Computed values

We ran DFT (r2SCAN) on a regular Si-O bond near the interface of HfO2/SiO2 on Si0.75Ge0.25(001) strained to Si (0.5 Å into the amorphous SiO2 from interface 1, the upper (001) face of Si0.75Ge0.25 against SiO2, total charge 0, reaction: Si-O + H2O → Si-OH + H-O) (remark: one path at one site in one model; the end differs between HSE06 and r2SCAN; not checked against measurements) and found that its final-state energy on the reaction path, measured from the unreacted neutral site and isolated H₂O is 0.38 eV.